Calculated properties

the aqueous equilibrium [Sn(C2H7O7P2)(H2O)3]⁺ ⇌ [Sn(C2H6O7P2)(H2O)2] + H2O + H⁺, ligand, in any protonation state: 1-hydroxyethane-1,1-diphosphonate
functional: r2SCAN-D4/SMD//B3LYP-D4 with 12 explicit outer waters
remark: the same calculation in ωB97M-V/SMD missed its lab check; the method's mean absolute error on like measurements is 2.6 log units
pKa at 25 °C: -1.7

the aqueous equilibrium [Sc(NO3)(H2O)5]²⁺ ⇌ [Sc(NO3)(OH)(H2O)4]⁺ + H⁺, ligand, in any protonation state: nitrate
functional: LC-ωPBE-D3(BJ)/SMD//B3LYP-D4 with no outer waters and a literature proton hydration energy
remark: the same calculation in ωB97M-V/SMD missed its lab check; the method's mean absolute error on like measurements is 4.1 log units
pKa at 25 °C: 2.3

reaction [TiCl(H2O)5]²⁺ ⇌ [TiCl(OH)(H2O)4]⁺ + H⁺ in aqueous solution
functional: PBE0-D3(BJ)/SMD//B3LYP-D4 with no outer waters and a literature proton hydration energy
remark: the same calculation in ωB97M-V/SMD missed its lab check; the method's mean absolute error on like measurements is 4.1 log units
pKa at 25 °C: -1.4

the aqueous equilibrium [Sn(C2H4NO2)(OH)3(H2O)] ⇌ [Sn(C2H4NO2)(OH)4]⁻ + H⁺, ligand, in any protonation state: glycinate
functional: r2SCAN-D4/SMD//B3LYP-D4 with no outer waters and a literature proton hydration energy
remark: the same calculation in ωB97M-V/SMD missed its lab check; the method's mean absolute error on like measurements is 4.0 log units
pKa at 25 °C: 5.0

reaction [Ca(NO3)(H2O)6]⁺(aq) ⇌ [Ca(NO3)(OH)(H2O)5](aq) + H⁺(aq), ligand, in any protonation state: nitrate
functional: LC-ωPBE-D3(BJ)/SMD//B3LYP-D4 with no outer waters and a literature proton hydration energy
remark: the same calculation in ωB97M-V/SMD missed its lab check; the method's mean absolute error on like measurements is 4.1 log units
pKa at 25 °C: 18.5

formation of [Ca(SO4)(OH)(H2O)5]⁻ from aqueous [Ca(SO4)(H2O)7] with release of H2O and H⁺, ligand, in any protonation state: sulfate
functional: ωB97M-V/C-PCM//B3LYP-D4 with no outer waters and a literature proton hydration energy
remark: the same calculation in ωB97M-V/SMD missed its lab check
pKa at 25 °C: 14.5

acid dissociation [Sn(C2H8NO)(OH)(H2O)3]²⁺ ⇌ [Sn(C2H7NO)(OH)(H2O)]⁺ + 2 H2O + H⁺ in water, ligand, in any protonation state: ethanolamine
functional: PBE0-D3(BJ)/SMD//B3LYP-D4 with no outer waters and a literature proton hydration energy
remark: the same calculation in ωB97M-V/SMD missed its lab check; the method's mean absolute error on like measurements is 4.1 log units
pKa at 25 °C: 0.6

acid ionization [Mg(C2H6O7P2)(H2O)4](aq) ⇌ H⁺(aq) + [Mg(C2H5O7P2)(H2O)4]⁻(aq), ligand, in any protonation state: 1-hydroxyethane-1,1-diphosphonate
functional: PBE0-D3(BJ)/SMD//B3LYP-D4 with 12 explicit outer waters
remark: the same calculation in ωB97M-V/SMD missed its lab check; the method's mean absolute error on like measurements is 2.2 log units
pKa at 25 °C: 6.4

formation of [TeO2(C6H4O2)(OH)2]²⁻(aq) and H⁺(aq) from [TeO(C6H4O2)(OH)3]⁻(aq), ligand, in any protonation state: catecholate
functional: PBE0-D3(BJ)/SMD//B3LYP-D4 with 12 explicit outer waters
remark: the same calculation in ωB97M-V/SMD missed its lab check; the method's mean absolute error on like measurements is 2.2 log units
pKa at 25 °C: 8.5

acid ionization [Sn(H3SiO4)(OH)3(H2O)2](aq) ⇌ H⁺(aq) + [Sn(H3SiO4)(OH)4(H2O)]⁻(aq), ligand, in any protonation state: silicate
functional: ωB97M-V/SMD//B3LYP-D4 with 12 explicit outer waters plus a DLPNO-CCSD(T) correction found without them
remark: the same calculation in ωB97M-V/SMD missed its lab check; the method's mean absolute error on like measurements is 1.9 log units
pKa at 25 °C: 5.3

formation of [Au(SO4)(OH)]²⁻(aq) and H⁺(aq) from [Au(SO4)(H2O)]⁻(aq), ligand, in any protonation state: sulfate
functional: ωB97M-V/SMD//B3LYP-D4 with 12 explicit outer waters
remark: this method missed its lab check; the method's mean absolute error on like measurements is 1.6 log units
pKa at 25 °C: 9.8
standard Gibbs energy of reaction at 25 °C: 56.1 kJ/mol

formation of [B(C6H5O7)(OH)]⁻ from aqueous [B(C6H6O7)(OH)(H2O)] with release of H2O and H⁺, ligand, in any protonation state: citrate
functional: ωB97M-V/C-PCM//B3LYP-D4 with no outer waters and a literature proton hydration energy
remark: the same calculation in ωB97M-V/SMD missed its lab check
pKa at 25 °C: -7.2

the aqueous equilibrium [B(C2H3O2)(OH)2] + H2O ⇌ [B(C2H3O2)(OH)3]⁻ + H⁺, ligand, in any protonation state: acetate
functional: ωB97M-V/C-PCM//B3LYP-D4 with no outer waters and a literature proton hydration energy
remark: the same calculation in ωB97M-V/SMD missed its lab check
pKa at 25 °C: 6.3

reaction [Cr(HSO4)(H2O)5]²⁺ ⇌ [Cr(SO4)(H2O)5]⁺ + H⁺ in aqueous solution, ligand, in any protonation state: sulfate
functional: ωB97M-V/C-PCM//B3LYP-D4 with no outer waters and a literature proton hydration energy
remark: the same calculation in ωB97M-V/SMD missed its lab check
pKa at 25 °C: -14.9

[Hg(C2HO4)(H2O)5]⁺(aq) ⇌ [Hg(C2O4)(H2O)3](aq) + 2 H2O + H⁺(aq), ligand, in any protonation state: oxalate
functional: DLPNO-CCSD(T)/CBS//B3LYP-D4 plus ωB97M-V/SMD solvation with no outer waters and a literature proton hydration energy
remark: the same calculation in ωB97M-V/SMD missed its lab check; the method's mean absolute error on like measurements is 4.4 log units
pKa at 25 °C: -2.9